{"compound": "ordered Ge0.25Si0.75", "space_group": "P2/m, no. 10", "method": "PBE", "minimum interatomic distance excluding H atoms [Å]": 2.358}
{"compound": "SiGe", "space_group": "C2/c", "method": "r2SCAN", "minimum interatomic distance excluding H atoms [Å]": 2.316}
{"compound": "Si", "space_group": "C2/m, no. 12", "method": "PBE", "minimum interatomic distance excluding H atoms [Å]": 2.327}
{"compound": "Sn2GeSi", "space_group": "C2/m", "method": "PBE", "minimum interatomic distance excluding H atoms [Å]": 2.455}